Crystal & Symmetry & Method & Result \\
\hline
La2Ir4GeSb3 & P-4m2 & r²SCAN & R(450 nm) 43 %; R(550 nm) 41 %; R(633 nm) 44 %; R(650 nm) 45 % \\
TlMnAs3S6 & P31c & r²SCAN & total magnetic moment per atom 0.00 μ_B/atom \\
Ag2Se2O7 & C2/m & r²SCAN & m*_h,b 0.88 m_0; hole effective mass at 18° from [101] 1.5 m_0; hole effective mass at 3° from [10−1] 48 m_0 \\
FeNi9Zn2 & P4/mmm & r²SCAN & ΔE_f -0.12 eV/atom \\
Fe3OF7 & Cc & HSE06 & calculated minimum direct energy gap 4.01 eV \\
K3Tl3MgBr8 & R-3m & r2SCAN+rVV10 & average atomic basin volume of potassium from Bader analysis 21.8 Å^3; average atomic basin volume of thallium from Bader analysis 33.2 Å^3; average atomic basin volume of magnesium from Bader analysis 6.2 Å^3; average atomic basin volume of bromine from Bader analysis 41.0 Å^3 \\
LaNi2Cu2 & I4/mmm & r²SCAN & K_0 107 GPa \\
HoCd2 & P6/mmm & r²SCAN & density of states at the Fermi level 0.64 per eV per atom \\
Hf2ZrS & Cmcm & r²SCAN & density of states at the Fermi energy including spin-orbit interaction 0.47 per eV per atom; atomization energy per atom with SOC 5.98 eV/atom \\
ScZrGe2 & Amm2 & r²SCAN & stiffness coefficient c11 209 GPa; stiffness coefficient c12 95.9 GPa; stiffness coefficient c13 29.8 GPa; stiffness coefficient c22 195 GPa; stiffness coefficient c23 52.1 GPa; stiffness coefficient c33 260 GPa \\
LaPd2Si2 & P4/nmm & r²SCAN & ε_2 at 3 eV excluding the intraband (Drude) term 7.7; ε_2 at 5 eV excluding the intraband (Drude) term 7.1 \\
K2Cu3CoF12 & P-1 & r2SCAN+U & m*_DOS (electrons) 5.5 m_0; effective conduction band density of states (300 K) 3.3e+20 cm⁻³; energy distance to the next-lowest conduction band with the same spin orientation 0.14 eV; separation between E_c↑ and E_c↓ 0.74 eV; hole effective mass 1.1 m_0; m*_DOS,h 2.6 m_0 \\
La3Pd4Cu2 & C2/m & r²SCAN & reflection dip wavelength λ_dip 660 nm; reflectivity at the dip 43 % \\
RbLi2AcSb2 & P-3m1 & r2SCAN+rVV10 & energy separation between the two highest valence bands 0.00 eV \\
Cs3Rb2InBr6 & C2/m & r2SCAN+rVV10 & m*_DOS (electrons) 1.3 m_0; effective conduction band density of states (300 K) 3.9e+19 cm⁻³; gap to the next-higher conduction band 0.57 eV; hole effective mass 4.1 m_0; m*_DOS,h 4.7 m_0; 300 K effective density of valence-band states N_V 2.6e+20 cm⁻³ \\
Cr2O(PO4) & C2/c & r2SCAN+U & stiffness coefficient c44 85.2 GPa; stiffness coefficient c55 106 GPa; stiffness coefficient c66 73.7 GPa; stiffness coefficient c15 26.7 GPa; stiffness coefficient c25 -8.2 GPa; stiffness coefficient c35 9.3 GPa \\